Calculated properties

VMo (Fd-3m, cubic) by r2SCAN+D3(BJ)-ATM -> formation energy -0.10 eV atom⁻¹
Mg2FeGa3 (Cmcm, orthorhombic) by DFT-PBEsol -> formation energy -0.20 eV atom⁻¹
Ba3PbTi2Nb2O12 (I4mm, tetragonal) by DFT-r2SCAN -> formation energy -3.10 eV atom⁻¹
CrMn2Co (P4/mmm, tetragonal) by DFT (LDA) (remark: doubtful: it includes the strain energy of another functional's geometry) -> formation energy 0.12 eV atom⁻¹